Calculated properties

Pb2 S1 Se1 (C2/m, #12) | optB86b-vdW (remark: doubtful: it includes the strain energy of another functional's geometry) | formation enthalpy -0.62 eV/atom
Au2 Ge1 O3 (Cc, #9) | PBE0 | theoretical band-gap energy 2.34 eV